According to ωB97M-V/C-PCM//B3LYP-D4, the attack of H3PO4 on SiF3-OZr(OH)3 (a cluster representing zirconium silicate) that breaks the Si–O bond in water (microsolvated by 3 extra waters, 1 mol/L etchant, associative route) (remark: this method missed its lab check; no saddle was found, so a constrained structure stands in for it; includes the metal's uptake of water; the metal may hold too few waters; forms with a further bridge, which can be much lower, were left out) has a Gibbs energy of the third transition state relative to the separated reactants (Si-O breaks, 25 °C) of -17.3 kJ/mol.

At the PBE0-D3(BJ)//ωB97X-D3(BJ) level, the reactant complex of the gas-phase abstraction Ru(MeCp)2 + OH → Ru(cyclo[C(CH2)CHCHCHCH])(MeCp) + H2O (doublet) (remark: not checked against measurements) shows an enthalpy at 298 K relative to the separated reactants of -20.2 kJ/mol.

At the PBEsol on HSE06 geometries level, the N–Se complex (N_Si–Se_Si) in diamond cubic Si (charge 0, spin 1/2, about C3v symmetry, nucleus: Si with 4 Si at 2.35 to 2.41 Å, 5.91 Å from the atom with the most spin, mean of 6 alike) (remark: the cell is far too small for this state; sensitive to the k-mesh; the isotropic part lacks core polarization) shows an isotropic ²⁹Si hyperfine coupling a of -13.5 MHz and an axial ²⁹Si hyperfine coupling b (A∥ = a + 2b) of -0.47 MHz.

According to DFT (r2SCAN), an As vacancy near the interface of In0.5Al0.5As strained in-plane to the In0.5Ga0.5As(001) lattice (0.7 Å into the In0.5Ga0.5As from interface 1, at a site bonded to 1 Al + 1 Ga + 2 In) (remark: one site in one model; one charge is only metastable; the same calculation in HSE06 missed its lab check) has a transition level above valence band of In0.5Ga0.5As (+3/+1) of -0.53 eV, a transition level above valence band of In0.5Ga0.5As (+1/0) of 0.51 eV, a transition level above valence band of In0.5Ga0.5As (+1/-1) of 0.50 eV, a transition level above valence band of In0.5Ga0.5As (0/-1) of 0.48 eV and a transition level above valence band of In0.5Ga0.5As (-1/-2) of 0.91 eV.

According to transition-state theory with Eckart tunneling on CCSD(T)//ωB97X-D3(BJ), the gas-phase reaction In(CH3)F2 + HF → InF3 + CH4 (remark: the same calculation in ωB97M-V missed its lab check on rates; its basis overbinds saddles with such heavy atoms, so the barrier is probably too low) has a log10 of the rate constant in cm³ molecule⁻¹ s⁻¹ (100 °C, high-pressure limit) of -22.1, a log10 of the rate constant in cm³ molecule⁻¹ s⁻¹ (200 °C, high-pressure limit) of -20.2, a log10 of the rate constant in cm³ molecule⁻¹ s⁻¹ (300 °C, high-pressure limit) of -19.0 and a log10 of the rate constant in cm³ molecule⁻¹ s⁻¹ (400 °C, high-pressure limit) of -18.1.

At the harmonic transition-state theory on rev-vdW-DF2 level, the splitting of surface-bound Si3H8 into surface-bound SiH3SiH2SiH2 and H on the Co/Si-terminated (100) face of CoSi already carrying 3.4 CO adsorbates per square nanometer (1.17 nm² surface supercell) (remark: this method missed its lab check on clean surfaces' barriers; an adsorbate has partly split) shows a log10 of the backward rate constant in s⁻¹ (300 °C, per site at unit coverages) of 6.8.

According to HSE06 on r²SCAN+rVV10 geometries, polar orthorhombic (Pca21) Hf0.5Zr0.5O2 with Y on 9.38% of the cation sites and V on 9.38% of the cation sites (stress-free, single Hf13Zr13Y3V3O64 special quasirandom structure, lowest-barrier path found without constraints for polarization reversal in 32 formula units) (remark: not checked against measurements; the polar phase is strongly distorted; the path passes a structure below both polar states) has a switching barrier of 14.7 meV per formula unit.

At the hybrid DFT (HSE06) level, the La–Ta complex (La_Zr–Ta_Hf) in HfZrO4 (Pc) (alloy with ordered site occupancies, energetically preferred defect structure taken separately for each charge) (remark: not checked against measurements) shows a lowest principal value of the elastic dipole (positive if it expands the crystal) (charge 0) of 10.7 eV, a middle principal value of the elastic dipole (positive if it expands the crystal) (charge 0) of 12.0 eV and a highest principal value of the elastic dipole (positive if it expands the crystal) (charge 0) of 19.2 eV.

According to r²SCAN+rVV10, wurtzite ZnO with Co on 33.3% of the cation sites (stress-free, one quasi-random Zn32Co16O48 cell) (remark: an electronic state is unsure) has a density of 5.622 g/cm³.

According to RPBE ΔSCF on r²SCAN+rVV10 geometries, a C atom (in C2H5; bonded to 3 H and C) of the adsorbed product of the step ZnEt* → Zn* + Et* (earlier: ZnEt2 dissociates at its bond to Et) on bare Co(0001) (coverage 1.19 per nm²) (remark: not checked against measurements; the product may have lower forms) has a core-level C 1s binding-energy shift (relative to C bonded to 3 H and C in gaseous ZnEt2, after adding the adsorbate-free surface's work function) of -0.91 eV.

According to DFT (r2SCAN), the Ta_Ru-O_i pair in hexagonal Ru (P63/mmc) (96-site cell, d_pair = 2.76 Å, 3 host neighbors in common, CN(O–Ru) = 4) (remark: not checked against measurements; may not be converged with the k-mesh) has a binding energy (positive if they attract) of -0.034 eV.

At the TASK level, W on Si's site near the interface of pseudomorphic Si0.75Ge0.25 on Si(001) (distance from interface 1 into Si0.75Ge0.25 = 2.1 Å, 4 bonds to Si) (remark: one site in one model) shows a transition level above valence band of Si0.75Ge0.25 (0/-1) of 0.77 eV.

According to HSE06-D3//r²SCAN+rVV10, clean monoclinic HfO2(-111) substrate after SiH3Cl adsorption (associative (non-dissociative) adsorption at 0.76 nm⁻²) (remark: not checked against measurements; partly dissociated, with a bond stretched by over 18%; at best metastable, as a reacted form is lower in r2SCAN+rVV10) has an adsorption energy (negative if bound) of -1.93 eV.

At the binary-encounter-Bethe (BEB) theory on G0W0 levels//ωB97X-D3(BJ) level, gaseous Sn(SiH3)2 (name: bis(silyl)tin) (remark: this method missed its lab check) shows a peak total electron-impact ionization cross section of 15.1 Å².

At the HSE06-D3(BJ)//r²SCAN+rVV10 level, the ligand transfer O* + BBr3 → O-BBr2* + Br*, which hands Br to a top Y atom (originally bonded to 5 O) on clean Y2O3(111), bixbyite (D5_3) structure (surface unit cell of 1.94 nm²) (remark: not checked against measurements; the ligand ends on another atom) shows a reaction energy (from the separated reactants to the product, at the best site found) of -4.71 eV.

According to PBE0-D3(BJ)/SMD//B3LYP-D4, the aqueous cleavage of the Si-N bond of Si(NH2)F2-N(SiH3)2 (a cluster model of silicon nitride) by HO2⁻ (keeping its O-O bond) (3 further explicit waters, etchant at 1 mol/L, associative path) (remark: this method missed its lab check; the vibrations don't confirm a saddle) has a Gibbs energy of the third transition state relative to the separated reactants (Si-O forms, 25 °C) of 9.8 kJ/mol.

According to DFT (r2SCAN), an O atom (bonded to 1 In, 2 Ga and 1 Zn; 2.51 Å from the defect) at an O vacancy holding two H (charge 0; as two H on metals; the missing O was bonded to 1 In, 1 Ga and 1 Zn; nearest metals Zn at 2.1 Å, Ga at 2.2 Å, In at 2.6 Å, Ga at 2.8 Å and Zn at 3.1 Å) in amorphous In-Ga-Zn oxide (In:Ga:Zn = 1:4:1) (remark: not checked against measurements; a learned potential made the glass; with the core hole its sign may differ) has an initial-state O 1s binding-energy shift (relative to its element's mean in the defect-free film) of -0.07 eV and an initial-state O 1s binding-energy shift (relative to the same atom without the defect) of -0.03 eV.

According to HISS, N on O's site in alpha-Al2O3 (R-3c) (net spin 0 μB at charge +1 and 1 μB at charge 0) (remark: the spin is unsure; a lower electronic state was found; such values missed their lab check) has a relaxation energy (charge +1, from the geometry of charge 0) of 2.24 eV and a relaxation energy (charge 0, from the geometry of charge +1) of 5.73 eV.

At the harmonic transition-state theory on r²SCAN+rVV10//rev-vdW-DF2 level, the reaction HCOOH* → COOH* + H* on Rh(211) precovered with 1.7 (EtCp) per nm² (1.78 nm² cell) (remark: the same calculation in rev-vdW-DF2 missed its lab check on clean surfaces' barriers; the slab's lower magnetic state isn't used) shows a log10 of the forward rate constant in s⁻¹ (200 °C) of 12.2, a log10 of the forward rate constant in s⁻¹ (300 °C) of 12.2, a log10 of the forward rate constant in s⁻¹ (400 °C) of 12.2 and a log10 of the backward rate constant in s⁻¹ (300 °C, per site at unit coverages) of 5.2.

At the RPBE on r²SCAN+rVV10 geometries level, an MFM capacitor at 0 V (ferroelectric: tetragonal P4mm PbZr0.5Ti0.5O3 (001), both electrodes: Rh (001)) (16 cation planes thick, ending in (Zr,Ti)O2 below and PbO above, ordered alloy, fcc Rh strained to fit the film, single domain) (remark: not checked against measurements; the electrode is strained by up to 6.0%; an interface reacted; such voltages were far off in lab checks, mostly with the wrong sign) shows a built-in voltage (top electron barrier minus bottom, at zero displacement field) of 0.10 V.

According to DD-PBE0 on HSE06 geometries, the Ca–Li complex (Ca_Ga–Li_Ga) in β-Ga2O3 (charge -2, spin 1/2, on the Ga site with 4 O at a mean 1.84 Å and the Ga site with 6 O at a mean 2.00 Å, about C1 symmetry, nucleus: Ga with 6 O at 1.84 to 2.12 Å, 4.14 Å from the atom with the most spin) has a quadrupole coupling eQVzz/h of ⁶⁹Ga of -26.7 MHz and a net spin on the atom (in its Voronoi cell) of 0.000 electrons.

According to hybrid DFT (HSE06), Mn incorporated on the Ti sublattice in anatase TiO2 (charge -1, spin 2, about D2d symmetry, nucleus: O with 1 Mn at 1.90 Å and 2 Ti at 1.95 Å, 1.9 Å from the atom with the most spin, mean of 2 alike) has an isotropic ¹⁷O hyperfine coupling a of -0.05 MHz, an axial ¹⁷O hyperfine coupling b (A∥ = a + 2b) of 2.18 MHz, a quadrupole coupling eQVzz/h of ¹⁷O of 2.79 MHz, a field-gradient asymmetry η of 0.46, a net spin on the atom (in its Voronoi cell) of -0.005 electrons and a net p spin on the atom (in its PAW sphere) of -0.017 electrons.

At the r²SCAN+rVV10 level, polar orthorhombic (Pca21) Hf0.5Zr0.5O2 with Mg on 3.12% of the cation sites and Ta on 6.25% of the cation sites (stress-free, Zr15Hf14Ta2MgO64 SQS supercell, one configuration) shows a volume per cation site of 33.28 Å³ and a mean polar displacement of the anions from their fluorite sites of 0.282 Å.

At the optB88-vdW//rev-vdW-DF2 level, the reaction Zr(C2H5)Cl3* → ZrCl3* + C2H5* on Al-terminated D023-ZrAl3(110) (remark: this method puts whole depositions too far uphill) shows a reaction energy (each species adsorbed separately) of 0.41 eV.